Compound & Case & Functional & Remark & E$_{seg}$,min (from a bulk Cu interstitial site, negative if bound) [eV] \\
\hline
N segregated at the Σ9 (114)[1$\bar{1}$0] symmetric tilt grain boundary in fcc Cu & 1 solute atom per 1.08 nm² & RPBE & the same calculation in r2SCAN missed its lab check & -0.42 \\